Simulation summary

Crystal	Space group	Case	Functional	Remark	Result
amorphous SiO₂ dried to 1.4 free OH per nm², with strained Si atoms exposed	-	Ge2H6 adsorbed, 10 Pa gas pressure, 1.45 nm² cell	transition-state theory on optB88-vdW//r²SCAN+rVV10	not checked against measurements; one patch of a glass that a learned potential made; the slab has a lower form	log10 of the equilibrium fractional coverage by the intact molecule, ignoring reactions (250 °C) -6.2
gas-phase reaction WO2HBr → WO2 + HBr	-	-	transition-state theory on r²SCAN-D4//PBE0-D3(BJ)	not checked against measurements; the saddle lies below the separated products	log10 of the high-pressure rate constant in s⁻¹ (200 °C) -25.5; log10 of the high-pressure rate constant in s⁻¹ (300 °C) -18.2; log10 of the high-pressure rate constant in s⁻¹ (400 °C) -13.0
beta-Si₃N₄	-	Mg_Si–O_N center, q = +1, S = 1, 3-coordinate N site, mean N–Si distance 1.74 Å, near-C1 symmetry	HSE06	-	net spin on all the Mg atoms 0.00 electrons; net spin on all the N atoms 2.01 electrons; net spin on all the O atoms 0.00 electrons; net spin on all the Si atoms -0.01 electrons
Ge-Si bond breaking by H₂F₃⁻(aq) in SiGe modeled as a Ge(SiH₃)(OH)₂-SiH₃ cluster	-	1 M etchant, 3 more waters treated explicitly, associative channel, distinct from the lowest-lying path found	LC-ωPBE-D3(BJ)/SMD//B3LYP-D4	this method missed its lab check; ωB97M-V's barriers for Ge and SiGe are far above those from measured etch rates	Gibbs energy barrier at 25 °C (largest rise from the reactants or any minimum reached first) 159.4 kJ/mol
Co at the coincidence interface of Rh(111) with Si-terminated 3C-SiC(111)	-	one solute atom per 0.75 nm², matched at 4:3 surface cells, rotated by 30°, SiC strained by 0.7% and 0.7%	RPBE	the same calculation in r2SCAN missed its lab check; an idealized interface, with no sites tried inside the SiC; the conductor would break within itself first; includes a transfer of charge that parted faces wouldn't have	Rice-Wang change in the work of separation per solute atom (negative if embrittling) (solute on the SiC fracture surface) 0.08 eV
zinc blende Al₀.₆₇Sc₀.₃₃N with O on 6.25% of the anion sites and compensating vacancies on 2.08% of the cation sites	-	relaxed lattice parameters and positions (zero stress), one Al₃₁Sc₁₆N₄₅O₃ SQS, no configurational averaging	HSE06 on r²SCAN+rVV10 geometries	not checked against measurements	highest filled level relative to the wurtzite phase's (aligned at the anions) 0.61 eV; lowest empty level relative to the wurtzite phase's (aligned at the anions) -0.71 eV
disordered RuO2 layer on Ru(0001), with 3.8 OH per nm² (a model of ruthenium's native oxide)	-	reaction pyridine → C5H4N* + H* (by C-H scission), 1.57 nm² cell	optB88-vdW//r²SCAN+rVV10	r2SCAN+rVV10 missed its lab check on barriers; includes a rearrangement of the surface; its electronic state is in doubt; one patch of a glass that a learned potential made	activation barrier (from the adsorbed state) 1.55 eV
the fourth transition state in the aqueous cleavage of the Sc-O bond of Sc(OH)2(H2O)-OSc(OH)2(H2O) (a cluster model of Sc2O3) by HF2⁻	-	3 further explicit waters, etchant at 1 mol/L, a path on which the metal first binds the new group; at this point: Sc-O breaks	ωB97M-V/SMD//B3LYP-D4	-	Sc-O Wiberg bond order (bond to the leaving group) 0.07; intrinsic atomic orbital charge on the central Sc 1.42 e; intrinsic atomic orbital charge on the leaving O -0.71 e
amorphous Ta2O5 with 4.7 OH per nm²	-	reaction [C4H9S]* + Ru(tmm)(CO)3 → [C4H9S]Ru(tmm)(CO)2* + CO (Ru(tmm)(CO)3 = tricarbonyl(trimethylenemethane)ruthenium) at a full inhibitor layer of butanethiol (bound by BuSH + OH* → C4H9S* + H2O; 3.1 per nm²), less one molecule per cell,, 1.27 nm² cell	ωB97M-V//r²SCAN+rVV10	not checked against measurements; an unconfirmed saddle; one patch of a glass that a learned potential made; the slab has a lower form	transition-state energy (relative to the separated reactants) 1.01 eV; activation barrier (from the adsorbed state) 2.07 eV
clean anatase TiO₂(101) surface	-	etch step *Ti + *OH + HBr(g) → *Ti-Br + H2O(g) (HBr turning OH into H2O; once the site has reacted with 1 HBr), 1.16 nm² supercell	HSE06-D3(BJ)//r²SCAN+rVV10	-	lowest unoccupied level of the slab (after the step, with any gaseous product gone, relative to vacuum) -5.06 eV
GB diffusion of Cd in the Σ5 (310)[001] symmetric tilt GB of fcc Cu	-	-	r2SCAN	this method missed its lab check	migration barrier of the pair of substitutional Cd and a vacancy on Cu sites (along [1-30]) 1.51 eV; migration barrier of the Cd interstitial or interstitialcy (along [1-30]) 1.47 eV
rock-salt MgO	-	Co_Mg, q = +1, n_def = 1 × 10²⁰ cm⁻³, no scattering by free carriers	r²SCAN + T-matrix and Boltzmann transport	this method missed its lab check on dopants that give free carriers	lattice thermal conductivity at 300 K (with only the defect's mass change) 46.5 W/(m K)
SiBrN(CH₃)₂(ads) → N(CH₃)₂(ads) + SiBr(ads) on Mo₃Si(110) with Si termination	-	-	harmonic transition-state theory on optB88-vdW//rev-vdW-DF2	the same calculation in rev-vdW-DF2 missed its lab check on barriers	log10 of the forward rate constant in s⁻¹ (200 °C) 5.6; log10 of the forward rate constant in s⁻¹ (300 °C) 7.1; log10 of the forward rate constant in s⁻¹ (400 °C) 8.1; log10 of the backward rate constant in s⁻¹ (300 °C, per site at unit coverages) 9.6
amorphous InGaZnO4 (cooled at 3 K/ps)	-	Zn atom (bonded to 4 O; 2.17 Å from the defect) at an O vacancy (charge +2; the missing O was bonded to 1 In, 1 Ga and 1 Zn; nearest metals Zn at 2.2 Å, Ga at 2.5 Å, In at 2.7 Å, Ga at 3.2 Å and In at 3.4 Å)	r2SCAN	such values missed their lab check; a learned potential made the glass	quadrupole coupling C_Q of ⁶⁷Zn 41.5 MHz; field-gradient asymmetry η 0.83
bare Mo(110)	-	full inhibitor layer of methanethiol (bound by MeSH → CH3S* + ½ H2), 1.54 nm² cell, 7.8 molecules per nm²	RPBE//r²SCAN+rVV10	r2SCAN+rVV10 missed its lab check on layers' densities and losses; its electronic state is in doubt	mean reaction energy per molecule -1.14 eV; reaction energy of putting back the most weakly held molecule 0.03 eV
the gas-phase ion-pair formation e⁻ + Si(OH)(OEt) → Si(OEt)⁺ + OH⁻ + e⁻	-	-	r²SCAN-D4//ωB97X-D3(BJ)	not checked against measurements	thermochemical threshold energy at 0 K 9.79 eV
HfF₄(100) facet	-	reaction Hf(py)2* + 4 F* → Hf vacancy + HfF4(py)2(g) (py = pyridine) at a top Hf atom (originally bonded to 6 F), surface unit cell of 1.52 nm²	rev-vdW-DF2//r²SCAN+rVV10	not checked against measurements; a state may be metastable	desorption energy of the etch product 3.23 eV
Cr3Si-type AlMo₃	-	relaxed using the r2SCAN functional	r²SCAN + Boltzmann transport with a constant relaxation time	this method missed its lab check on Hall coefficients for a constant mean free path; the mean Hall coefficient's sign depends on the scattering that is assumed	ordinary weak-field Hall coefficient at 295 K (negative if electron-like) -0.035 ×10⁻¹⁰ m³/C
the reactant complex of the gas-phase abstraction IrCl3 + CH3 → IrCl2 + CH3Cl	-	quartet	PW6B95-D3(BJ)//ωB97X-D3(BJ)	not checked against measurements; strong spin-orbit coupling is left out	enthalpy at 298 K relative to the separated reactants -176.6 kJ/mol
reaction Co(Me-amd)2* → Co(CH3NC(CH3)NCH2)(Me-amd)* + H* on Co(0001)	-	Me-amd: N,N'-dimethylacetamidinate	harmonic transition-state theory on rev-vdW-DF2	this method missed its lab check on barriers	log10 of the forward rate constant in s⁻¹ (200 °C) 7.4; log10 of the forward rate constant in s⁻¹ (300 °C) 8.3; log10 of the forward rate constant in s⁻¹ (400 °C) 9.0; log10 of the backward rate constant in s⁻¹ (300 °C, per site at unit coverages) 7.0; log10 of the reaction probability per collision from the gas (300 °C) 0.0
hcp Ru	P63/mmc	O migration by the interstitial mechanism, path: the lowest for long-range travel along one line	r2SCAN	the same calculation in PBEsol missed its lab check	lowest principal value of the saddle's elastic dipole less the ground state's orientation average (positive if it expands the crystal) -20.9 eV; middle principal value of the saddle's elastic dipole less the ground state's orientation average (positive if it expands the crystal) 9.6 eV; highest principal value of the saddle's elastic dipole less the ground state's orientation average (positive if it expands the crystal) 9.6 eV
surface dissociation step CH₃CH(CH₃)NCCHNC(CH)CH₃* + * → CH₃CH(CH₃)NCCHNC(C)CH₃* + H* on Al/Co-terminated CoAl(110)	-	-	optB88-vdW//rev-vdW-DF2	not checked against measurements; the program warned about an electronic state	reaction energy (each species adsorbed separately) 0.01 eV
prereaction complex for gas-phase formation of RhH(SiHCl₂)Cl(CO)₂ from RhCl(CO)₂ and SiH₂Cl₂ by oxidative addition (OA)	-	spin-zero state	r²SCAN-D4//ωB97X-D3(BJ)	not checked against measurements	enthalpy at 298 K relative to the separated reactants -70.7 kJ/mol
O vacancy near the interface in HfO₂/SiO₂/Si(001)	-	1.1 Å into the amorphous HfO2 from interface 2, the first interface of SiO2 with HfO2, at a site bonded to 3 Hf, Fermi level at the VBM of Si, against O2 molecules	HSE06	one site in one model; not checked against measurements	formation energy (charge +1) 5.75 eV; formation energy (charge 0) 6.68 eV
amorphous HfO₂ surface bearing 6.7 OH groups per nm²	-	dichlorobis(cyclopentadienyl)hafnium adsorbed on a full inhibitor layer of acetylacetone (enol) (bound by Hacac + OH* → C5H7O2* + H2O; 3.3 per nm²), 1.19 nm² surface unit cell	transition-state theory on rev-vdW-DF2//r²SCAN+rVV10	not checked against measurements; one patch of a glass that a learned potential made; with estimated vibrations	Arrhenius activation energy of molecular desorption (250 °C) 0.51 eV; log10 of the rate constant of molecular desorption in s⁻¹ (150 °C) 11.6; log10 of the rate constant of molecular desorption in s⁻¹ (250 °C) 12.7
Pca2₁ ZrO₂ with 12.5% La on cation sites and 6.25% F on anion sites	-	no applied stress, one quasirandom Zr₂₈La₄O₆₀F₄ supercell, lowest-energy route found for polarity inversion of 32 f.u., path unconstrained	HSE06 on r²SCAN+rVV10 geometries	not checked against measurements	switching barrier 37.4 meV per formula unit
the aqueous cleavage of the Si-Si bond of Si(OH)3-SiH3 (a cluster model of silicon) by OH⁻	-	6 further explicit waters, etchant at 1 mol/L, associative path	ωB97M-V/SMD//B3LYP-D4	this method missed its lab check	Gibbs energy of the product complex relative to the separated reactants (25 °C) -129.6 kJ/mol
gas-phase dissociative ionization e⁻ + Me2S2 → CH3SSCH2⁺ (rearranged) + H + 2 e⁻	-	parent molecule: dimethyl disulfide	B2GP-PLYP-D3(BJ)//ωB97X-D3(BJ)	not checked against measurements	thermochemical threshold energy at 0 K 10.76 eV
biaxially strained (−1.5%) clean Si(001)-(2×1)	-	reaction Si2H6(g) → SiH3* + SiH3* (dissociative adsorption; the two halves go to facing atoms of two dimer rows) at whichever two nearby dimer atoms give the lowest path (bare Si and bare Si), surface cell area 2.29 nm²	r²SCAN+rVV10	this method missed its lab check on barriers; a state with two lone dangling bonds may have a lower, spin-polarized form	activation barrier (from the adsorbed state) 0.52 eV; transition-state energy (relative to the separated reactants) -0.11 eV; reverse barrier 2.06 eV; overall barrier (largest rise from any state to a later one) 0.52 eV
clean (110) surface of RuAl	-	Cl atom (bonded to H, and to Ru of the surface) of intact adsorbed HCl, adsorbate coverage of 1.00 per nm²	r²SCAN ΔSCF on r²SCAN+rVV10 geometries	its lab check passed, but had no case like this; at best metastable, as a reacted form is lower	core-level Cl 2p3/2 binding energy (from the Fermi level, calibrated to one measured line) 200.71 eV
a shorted capacitor of wurtzite AlN (0001) between Pt(111) electrodes	-	10 cation planes thick, fcc Pt strained to fit the film, abrupt single-domain model, at the interface that the polarization points away from	r²SCAN+rVV10	not checked against measurements; an electrode reconstructed	areal density of contacts from the film's N to the electrode's Pt 12.0 per nm²; shortest length of contacts from the film's N to the electrode's Pt 2.16 Å; mean length of contacts from the film's N to the electrode's Pt 2.16 Å; areal density of contacts from the film's Al to the electrode's Pt 28.0 per nm²; shortest length of contacts from the film's Al to the electrode's Pt 2.79 Å; mean length of contacts from the film's Al to the electrode's Pt 3.00 Å
Al	Fm-3m	cleavage through a sheet of La on Al sites in the (111) plane, 3.63 La per nm² or 1 per 4 primitive cells of the plane, neutral cell, cut between atomic planes 2.30 Å apart	RPBE on rescaled r²SCAN geometries	not checked against measurements; the guests by themselves already part the crystal	change in the rigid work of separation per La atom (from the pure crystal's) -0.27 eV; peak traction (in rigid separation, estimated at r2SCAN's peak opening) 7.01 GPa; relative change in the peak traction (from the pure crystal's, estimated at r2SCAN's peak opening) -35.2 %